First-principles data

La5Th3Ge6 in R3, species: Ge O2 | r²SCAN | energy released by reaction with elemental solid Ge: 1.71 eV per Ge atom | first-stage gravimetric Ge uptake capacity: 3.0 % | energy liberated on incorporation of O2: 12.47 eV per molecule | first-step gravimetric O2 capacity: 1.3 %